Formula & Space group & System & Functional & Change in volume [%] \\
\hline
Al4 Ba1 & #139 & under 4 GPa pressure & GGA-PBEsol & -6.274 \\